First-principles data

fcc Rh Σ9 (114)[1-10] symmetrical tilt grain boundary with P impurity (solute coverage of one atom per 1.23 nm²) was studied in DFT (r2SCAN) (remark: not checked against measurements; the host has moments that may be an artifact; the fracture surfaces are metastable), where its surface segregation energy from a substitutional site in bulk Rh, solute left at its as-cleaved site (negative if bound) equals -1.73 eV.
gaseous CoCl2(PMe3) (name: dichloro(trimethylphosphine)cobalt) was studied in B2GP-PLYP-D3(BJ)//ωB97X-D3(BJ) (remark: not checked against measurements), where its ionization energy without geometry relaxation equals 8.80 eV, its VEA equals 1.81 eV, its adiabatic electron affinity (EA_a) equals 2.10 eV and its vertical electron detachment energy of the anion equals 2.41 eV.
Within r²SCAN+rVV10, a shorted capacitor of tetragonal (P4mm) PbTiO3 (001) between TiN(001) electrodes (17 cation planes thick, ending in PbO, rock-salt TiN strained to fit the film, abrupt single-domain model, planes counted from the interface that the polarization points away from) (remark: not checked against measurements; the electrode is strained by up to 8.1%) is found to have a cation ⟨q_Bader⟩ in cation layer 1 of 1.32 e, a cation ⟨q_Bader⟩ in cation layer 2 of 2.25 e, a cation ⟨q_Bader⟩ in cation layer 3 of 1.42 e, a cation ⟨q_Bader⟩ in cation layer 4 of 2.27 e, a cation ⟨q_Bader⟩ in cation layer 5 of 1.42 e and a cation ⟨q_Bader⟩ in cation layer 6 of 2.28 e.
Within B2GP-PLYP-D3(BJ)//ωB97X-D3(BJ), the gas-phase dissociation Sn(OtBu)3 → Sn(OtBu)2 + OtBu (remark: not checked against measurements) is found to have a bond dissociation energy (BDE) at 0 K of 1.47 eV.
Within RPBE on rescaled r²SCAN geometries, Ir (Fm-3m) (remark: not checked against measurements) is found to have a bulk ballistic conductance per unit area along [100] at 300 K of 2.01 ×10¹⁵ S/m².
the gas-phase reaction GaH2(OMe) → GaH + MeOH was studied in transition-state theory on PBE0-D3(BJ) (remark: not checked against measurements), where its base-10 logarithm of the high-pressure limiting rate constant (in s⁻¹) at 200 °C equals -11.0, its base-10 logarithm of the high-pressure limiting rate constant (in s⁻¹) at 300 °C equals -6.6 and its base-10 logarithm of the high-pressure limiting rate constant (in s⁻¹) at 400 °C equals -3.6.
La on Hf's site in monoclinic HfO2 (P21/c) (charge +2, spin 3/2, about C1 symmetry, nucleus: O with 3 Hf at 2.13 to 2.17 Å, 1 La at 2.37 Å and 1 O at 2.37 Å, 2.37 Å from the atom with the most spin) was studied in DD-PBE0 on HSE06 geometries (remark: a lower, rearranged state exists), where its a_iso(¹⁷O) equals -2.00 MHz, its axial component of the ¹⁷O hyperfine tensor, (A∥ − A_iso)/2 equals -3.43 MHz, its e²qQ/h for ¹⁷O equals 0.59 MHz and its N↑ − N↓ in the atom's Voronoi cell equals 0.056 electrons.
A C atom (bonded to H and 2 C, and to Ni of the surface; one of 2 alike) of intact adsorbed pyridine on bare (010) surface of NiSi (space group Pnma, b < a and b < c) (θ = 0.89 nm⁻²) was studied in RPBE ΔSCF on r²SCAN+rVV10 geometries (remark: its lab check passed, but had no case like this; the thin slab distorts; the surface is metastable, as it has a lower form), where its C 1s BE (vs. EF, one-point calibration to experiment) equals 284.52 eV.
the metathesis reaction SiHCl3 + Al(CH3)3 → SiHCl2CH3 + Al(CH3)2Cl in the gas phase was studied in transition-state theory with Eckart tunneling on CCSD(T)//ωB97X-D3(BJ) (remark: not checked against measurements), where its common logarithm of the high-pressure limiting rate coefficient in cm³ molecule⁻¹ s⁻¹ at 100 °C equals -25.7, its common logarithm of the high-pressure limiting rate coefficient in cm³ molecule⁻¹ s⁻¹ at 200 °C equals -23.4, its common logarithm of the high-pressure limiting rate coefficient in cm³ molecule⁻¹ s⁻¹ at 300 °C equals -22.0 and its common logarithm of the high-pressure limiting rate coefficient in cm³ molecule⁻¹ s⁻¹ at 400 °C equals -20.9.
the reaction N2* → 2 N* on N/Ti-terminated TiN(100) was studied in harmonic transition-state theory on RPBE//rev-vdW-DF2 (remark: a much lower path may exist), where its log10(k1/s⁻¹), forward step, T = 200 °C equals -31.0, its log10(k1/s⁻¹), forward step, T = 300 °C equals -23.6, its log10(k1/s⁻¹), forward step, T = 400 °C equals -18.4, its log10 of the backward rate constant in site⁻¹ s⁻¹ at 300 °C and unit coverages equals 3.5 and its common logarithm of the reaction probability per molecule striking the surface from the gas at 300 °C equals -38.1.
Within CCSD(T)//ωB97X-D3(BJ), the gas-phase ion-pair dissociation e⁻ + RhF(OH) → Rh(OH)⁺ + F⁻ + e⁻ (remark: not checked against measurements; a ground state's spin is unsure) is found to have a 0 K thermochemical threshold energy of 9.46 eV.
Within ωB97M-V/SMD//B3LYP-D4, the aqueous oxidation of the Ge-Si bond of Ge(OH)2F-SiH3 (a cluster model of SiGe) by peracetic acid (3 further explicit waters, etchant at 1 mol/L, multistep oxidation) (remark: this method missed its lab check) is found to have an electronic energy of the entrance-channel complex relative to the separated-reactant asymptote of -44.2 kJ mol⁻¹, an E_elec rel. to isolated reactants (TS1, Ge-O formation/H transfer) of -21.0 kJ mol⁻¹, an electronic energy of the intermediate (IM, adduct) relative to the separated-reactant asymptote of -30.1 kJ mol⁻¹, an electronic energy of the second transition state relative to the separated reactants (Si-O forms, Ge-Si breaks, O-O breaks and H transfer) of 13.7 kJ/mol and an electronic energy of the post-reactive complex measured from the reactants at infinite separation of -489.5 kJ mol⁻¹.
Within HISS, Ru_Ge in diamond-cubic Ge (Fd-3m) (total magnetic moment 0 μB for q = 0 and 1 μB for q = -1) (remark: such values missed their lab check) is found to have a vertical luminescence energy for conduction-band electron capture, initial defect charge 0 of 0.07 eV, a vertical defect-to-conduction-band transition energy, initial charge -1 of 0.38 eV, a vertical optical emission energy, defect to valence band, charge -1 before capture of 0.68 eV and a vertical excitation energy from the VBM to the defect level, initial charge state 0 of 1.00 eV.
the gas-phase reaction Ta(vinyl)F4 → TaF4 + vinyl was studied in a collision-limit estimate on ωB97M-V//PBE0-D3(BJ) (remark: not checked against measurements), where its log10 of an upper bound on the high-pressure rate constant in s⁻¹ at 200 °C equals -16.5, its log10 of an upper bound on the high-pressure rate constant in s⁻¹ at 300 °C equals -10.3 and its log10 of an upper bound on the high-pressure rate constant in s⁻¹ at 400 °C equals -6.0.
O_As in zinc blende GaAs (F-43m) (defect charge +1, concentration 1e20 cm⁻³, carrier-phonon scattering not included) was studied in PBEsol (partly with r²SCAN force constants) + T-matrix and Boltzmann transport (remark: the same calculation in r2SCAN missed its lab check on dopants that give free carriers; the defect's scattering is probably a little low), where its phonon heat conductivity at a temperature of 200 K equals 23.6 W/mK, its phonon heat conductivity at a temperature of 400 K equals 14.0 W/mK and its phonon heat conductivity at a temperature of 600 K equals 9.99 W/mK.
An O atom (bonded to 1 In and 2 Ga at 1.83 to 2.14 Å) in amorphous InGaZnO4 (cooled at 3 K/ps) (defect-free, quenched sample 7) was studied in r²SCAN with semicore states (remark: such values missed their lab check; a learned potential made the glass), where its ¹⁷O quadrupolar coupling constant C_Q equals 5.60 MHz.
Within RPBE, a single Cu adatom on Co(0001) with a quarter monolayer of C (remark: the added element's arrangement is assumed) is found to have an adatom–C bond length (shortest) at the most stable site of 1.93 Å, a had at the global-minimum site (zero at the clean surface's outermost atom) of 1.02 Å, a Bader charge in the most favourable adsorption site of 0.35 e and an absolute Hirshfeld spin moment of the adatom at its most stable site of 0.02 μB.
Within optB88-vdW//rev-vdW-DF2, the reaction SiClI* → SiCl* + I* on Si-terminated Mo3Si(110) (remark: the same calculation in rev-vdW-DF2 missed its lab check) is found to have a forward barrier Ea,fwd, referenced to the adsorbed reactant of 0.16 eV.
an AbA CaC AbA-stacked WSe2/MoSe2/WSe2 heterotrilayer (sites labeled bottom to top, uppercase for anions and lowercase for cations, strained to the same lattice parameter) was studied in optB86b-vdW (remark: not checked against measurements), where its separation of the closest atomic planes of layers 1 and 2 (numbered bottom to top) equals 3.187 Å and its separation of the closest atomic planes of layers 2 and 3 (numbered bottom to top) equals 3.187 Å.
Within PBEsol ΔSCF on HSE06 geometries, a Hf atom (bonded to 5 O at 1.99 to 2.12 Å; 2.4 Å from the defect's centre; 0.4 Å into the amorphous HfO2 from the interface) at an O vacancy (charge 0; 1.9 Å into the amorphous Al2O3 from the interface) in a stack of amorphous HfO2 film on amorphous Al2O3 (remark: atoms' shifts narrowly missed their lab check; one small model of the interface; the frozen core made Hf's shifts 21% too large in test molecules) is found to have a Hf 4f binding energy shift with respect to the same atom without the defect of -0.34 eV, a Hf 4f ΔBE, initial-state part (with defect minus without, same atom) of -0.15 eV and a final-state (screening) contribution to the Hf 4f binding energy shift relative to the same atom in the defect-free structure of -0.19 eV.
An O atom (bonded to 1 In and 2 Ga; 3.38 Å from the defect) at an O vacancy (charge 0; the missing O was bonded to 1 In, 1 Ga and 2 Zn; nearest metals In at 1.5 Å, Ga at 1.8 Å, Zn at 1.8 Å, Zn at 2.8 Å and Ga at 3.7 Å) in a-InGaZnO (In:Ga:Zn = 2:1:1) was studied in LAK on r²SCAN geometries (remark: such values missed their lab check; a learned potential made the glass; the sign means little, as η is near 1), where its ¹⁷O quadrupolar coupling constant C_Q equals 4.59 MHz.
Within r²SCAN+rVV10, HfCl4 on the pristine SrO-terminated (001) surface of tetragonal SrTiO3 (not dissociated, surface concentration 0.83E14 cm-2) (remark: the real surface's reconstruction is left out; a bond of the surface opens) is found to have a surface distortion energy of 1.52 eV, an adsorbate contribution to the deformation energy of 2.73 eV, an interaction energy of adsorbate and substrate frozen in their adsorbed geometries of -8.82 eV, an E_ads,nl (nonlocal dispersion part of the adsorption energy) of -0.42 eV, a ΔZPVE upon adsorption of 0.03 eV and a highest adsorbate harmonic frequency of 315 1/cm.
isolated W atom on a suspended pristine 1T-HfS2 monolayer (transition-state structure for through-plane migration across the sheet) was studied in r²SCAN+rVV10, where its out-of-plane distance from the centre plane of the sheet equals 0.00 Å, its Bader charge of W equals 0.56 e, its Hirshfeld spin population of W, N↑ − N↓ equals 0.00 μB, its net spin moment equals 0 μB, its shortest W-S distance equals 2.36 Å and its shortest W-Hf distance equals 2.56 Å.
the gas-phase dissociative ionization e⁻ + IrCp(PF3) → Ir(PF3)⁺ + Cp + 2 e⁻ was studied in ωB97M-V//ωB97X-D3(BJ) (remark: not checked against measurements; a ground state's spin is unsure), where its 0 K thermochemical threshold energy equals 11.44 eV.